Calculated properties

| Compound | Symmetry | System | Method | Result |
|---|---|---|---|---|
| SrCu4Sn2 | I4/mcm | +1.2% biaxial strain in the (001) plane | r2SCAN | (001) out-of-plane strain -0.595 % |
| Sc2VAsO8 | I-4 | +2% uniaxial strain along [001] | PBEsol | electron effective mass 3.30 m0 |